{"formula": "(0 1 0)-oriented ordered Ga0.8Al0.2P surface", "sg": "Imm2", "case": "9.7 Å film", "xc": "SCAN", "remark": "doubtful: it includes the strain energy of another functional's geometry", "E_surf [J m⁻²]": 0.92}
{"formula": "ordered In2.5Ga0.5N2As", "sg": "P31m", "case": "Se_As, 1 in 6", "xc": "MACE-MPA-0+D3(BJ) (machine-learned potential)", "substitutional energy [eV]": -0.43}